According to r2SCAN meta-GGA, Pd4Cu2Zn3 (space group P-3m1) has a per-atom electron population of the occupied Pd(4d) states of 9.5, a mean energy of the filled palladium 4d states measured from the Fermi level of -2.98 eV, a per-atom electron population of the occupied Cu(3d) states of 9.8, a mean energy of the filled copper 3d states measured from the Fermi level of -2.44 eV, a per-atom electron population of the occupied Zn(3d) states of 10 and a mean energy of the filled zinc 3d states measured from the Fermi level of -7.34 eV.
At the r2SCAN meta-GGA level, CaPd2GaSi (space group P4/nmm) shows a per-atom electron population of the occupied Pd(4d) states of 9.3, a mean energy of the filled palladium 4d states measured from the Fermi level of -3.85 eV, a per-atom electron population of the occupied Ga(4s) states of 1.2, a mean energy of the filled gallium 4s states measured from the Fermi level of -6.47 eV, a per-atom electron population of the occupied Ga(4p) states of 2.3 and a mean energy of the filled gallium 4p states measured from the Fermi level of -3.08 eV.
At the r2SCAN meta-GGA level, elpasolite Cs2KEuF6 shows a per-atom electron population of the occupied Eu(4f) states of 6.1, a barycentre of the filled part of the Eu 4f band referenced to the valence band edge Ev of -0.60 eV, a per-atom electron population of the occupied F(2p) states of 5.7 and a barycentre of the filled part of the F 2p band referenced to the valence band edge Ev of -2.62 eV.
At the r2SCAN meta-GGA level, Ho2Pt (space group Pnma) shows a per-atom electron population of the occupied Ho(5d) states of 2.1, a mean energy of the filled holmium 5d states measured from the Fermi level of -2.10 eV, a per-atom electron population of the occupied Pt(5d) states of 8.9 and a mean energy of the filled platinum 5d states measured from the Fermi level of -3.71 eV.
According to r2SCAN meta-GGA, Ca3Mg2Al4 (space group C2/m) has a per-atom electron population of the occupied Al(3p) states of 3.0 and a mean energy of the filled aluminum 3p states measured from the Fermi level of -2.06 eV.
At the r2SCAN meta-GGA level, YCu4In (space group F-43m) shows a per-atom electron population of the occupied In(5p) states of 2.9 and a mean energy of the filled indium 5p states measured from the Fermi level of -2.80 eV.
At the r2SCAN meta-GGA level, Nb5H4 (space group I4/m) shows a per-atom electron population of the occupied Nb(4d) states of 4.2, a mean energy of the filled niobium 4d states measured from the Fermi level of -2.07 eV, a per-atom electron population of the occupied H(1s) states of 1.0 and a mean energy of the filled hydrogen 1s states measured from the Fermi level of -6.92 eV.
At the r2SCAN meta-GGA level, TiCoRuGe (space group F-43m) shows a per-atom electron population of the occupied Ge(4s) states of 1.3, a mean energy of the filled germanium 4s states measured from the Fermi level of -10.28 eV, a per-atom electron population of the occupied Ge(4p) states of 3.1 and a mean energy of the filled germanium 4p states measured from the Fermi level of -4.65 eV.
According to r2SCAN meta-GGA, Zr2Ta4Al3C3 (space group C2/c) has a per-atom electron population of the occupied Zr(4d) states of 2.9, a mean energy of the filled zirconium 4d states measured from the Fermi level of -2.71 eV, a per-atom electron population of the occupied Ta(5d) states of 3.9, a mean energy of the filled tantalum 5d states measured from the Fermi level of -3.36 eV, a per-atom electron population of the occupied Al(3p) states of 2.4 and a mean energy of the filled aluminum 3p states measured from the Fermi level of -3.33 eV.
At the r2SCAN+U level, Sr3MnSi2O8 (space group P-3m1) shows a per-atom electron population of the occupied Mn(3d) states of 5.2, a barycentre of the filled part of the Mn 3d band referenced to the valence band edge Ev of -2.07 eV, a per-atom electron population of the occupied Si(3p) states of 0.9, a barycentre of the filled part of the Si 3p band referenced to the valence band edge Ev of -4.76 eV, a per-atom electron population of the occupied O(2p) states of 5.3 and a barycentre of the filled part of the O 2p band referenced to the valence band edge Ev of -3.32 eV.
According to r2SCAN meta-GGA, Fe5Rh6Cu (space group Cmmm) has a per-atom electron population of the occupied Fe(3d) states of 6.4, a mean energy of the filled iron 3d states measured from the Fermi level of -4.00 eV, a per-atom electron population of the occupied Rh(4d) states of 8.4, a mean energy of the filled rhodium 4d states measured from the Fermi level of -3.04 eV, a per-atom electron population of the occupied Cu(3d) states of 9.7 and a mean energy of the filled copper 3d states measured from the Fermi level of -2.45 eV.
At the r2SCAN meta-GGA level, Gd2Si2O7 (space group C2/m) shows a per-atom electron population of the occupied O(2p) states of 5.1 and a barycentre of the filled part of the O 2p band referenced to the valence band edge Ev of -2.17 eV.
At the r2SCAN meta-GGA level, PdAgSn2 (space group P-3m1) shows a per-atom electron population of the occupied Sn(5p) states of 2.6 and a mean energy of the filled tin 5p states measured from the Fermi level of -2.95 eV.
At the r2SCAN+U level, Ca2PbNpO6 (space group R3) shows a per-atom electron population of the occupied Pb(6s) states of 1.8, a barycentre of the filled part of the Pb 6s band referenced to the valence band edge Ev of -5.76 eV, a per-atom electron population of the occupied Pb(6p) states of 0.9, a barycentre of the filled part of the Pb 6p band referenced to the valence band edge Ev of -3.30 eV, a per-atom electron population of the occupied Np(6d) states of 1.7 and a barycentre of the filled part of the Np 6d band referenced to the valence band edge Ev of -3.55 eV.
According to r2SCAN meta-GGA, CoTi2S4 (space group C2/m) has a per-atom electron population of the occupied Co(3d) states of 7.7, a mean energy of the filled cobalt 3d states measured from the Fermi level of -2.14 eV, a per-atom electron population of the occupied Ti(3d) states of 2.8, a mean energy of the filled titanium 3d states measured from the Fermi level of -3.43 eV, a per-atom electron population of the occupied S(3p) states of 4.6 and a mean energy of the filled sulfur 3p states measured from the Fermi level of -4.39 eV.
According to r2SCAN+rVV10, C2H3ClCu2N4S (space group C2/c) has a per-atom electron population of the occupied H(1s) states of 0.6, a barycentre of the filled part of the H 1s band referenced to the valence band edge Ev of -6.38 eV, a per-atom electron population of the occupied S(3p) states of 3.8, a barycentre of the filled part of the S 3p band referenced to the valence band edge Ev of -4.88 eV, a per-atom electron population of the occupied Cl(3p) states of 5.6 and a barycentre of the filled part of the Cl 3p band referenced to the valence band edge Ev of -4.01 eV.
According to r2SCAN meta-GGA, LaGaAl2 (space group Ama2) has a per-atom electron population of the occupied Ga(4p) states of 2.1, a mean energy of the filled gallium 4p states measured from the Fermi level of -2.96 eV, a per-atom electron population of the occupied Al(3p) states of 2.0 and a mean energy of the filled aluminum 3p states measured from the Fermi level of -3.00 eV.
At the r2SCAN+rVV10 level, HgH (space group Fddd) shows a per-atom electron population of the occupied Hg(5d) states of 10, a mean energy of the filled mercury 5d states measured from the Fermi level of -6.59 eV, a per-atom electron population of the occupied H(1s) states of 1.0 and a mean energy of the filled hydrogen 1s states measured from the Fermi level of -7.05 eV.
According to r2SCAN meta-GGA, Ag5In (space group C2/m) has a per-atom electron population of the occupied Ag(4d) states of 9.8, a mean energy of the filled silver 4d states measured from the Fermi level of -4.98 eV, a per-atom electron population of the occupied In(5s) states of 1.4, a mean energy of the filled indium 5s states measured from the Fermi level of -6.09 eV, a per-atom electron population of the occupied In(5p) states of 2.8 and a mean energy of the filled indium 5p states measured from the Fermi level of -3.23 eV.
At the r2SCAN meta-GGA level, Y2CoZn16 (space group R3m) shows a per-atom electron population of the occupied Y(4d) states of 3.0, a mean energy of the filled yttrium 4d states measured from the Fermi level of -2.05 eV, a per-atom electron population of the occupied Co(3d) states of 8.0, a mean energy of the filled cobalt 3d states measured from the Fermi level of -2.01 eV, a per-atom electron population of the occupied Zn(3d) states of 10 and a mean energy of the filled zinc 3d states measured from the Fermi level of -7.69 eV.
At the r2SCAN meta-GGA level, YbIrIn5 (space group P4/mmm) shows a per-atom electron population of the occupied Yb(5d) states of 2.3, a mean energy of the filled ytterbium 5d states measured from the Fermi level of -3.15 eV, a per-atom electron population of the occupied Yb(4f) states of 13.7, a mean energy of the filled ytterbium 4f states measured from the Fermi level of -0.51 eV, a per-atom electron population of the occupied Ir(5d) states of 8.2 and a mean energy of the filled iridium 5d states measured from the Fermi level of -2.61 eV.
At the r2SCAN meta-GGA level, Sr6Si2Bi (space group Immm) shows a per-atom electron population of the occupied Si(3p) states of 4.0, a mean energy of the filled silicon 3p states measured from the Fermi level of -1.57 eV, a per-atom electron population of the occupied Bi(6s) states of 1.9, a mean energy of the filled bismuth 6s states measured from the Fermi level of -10.60 eV, a per-atom electron population of the occupied Bi(6p) states of 4.9 and a mean energy of the filled bismuth 6p states measured from the Fermi level of -2.09 eV.
According to r2SCAN meta-GGA, Nb2Cr4Ge3C3 (space group C2/c) has a per-atom electron population of the occupied Ge(4p) states of 2.8, a mean energy of the filled germanium 4p states measured from the Fermi level of -3.89 eV, a per-atom electron population of the occupied C(2p) states of 3.2 and a mean energy of the filled carbon 2p states measured from the Fermi level of -4.77 eV.
At the r2SCAN+rVV10 level, GaI2 (space group R3c) shows a per-atom electron population of the occupied Ga(4s) states of 1.5, a barycentre of the filled part of the Ga 4s band referenced to the valence band edge Ev of -4.23 eV, a per-atom electron population of the occupied Ga(4p) states of 1.4, a per-atom electron population of the occupied I(5p) states of 5.1 and a barycentre of the filled part of the I 5p band referenced to the valence band edge Ev of -1.76 eV.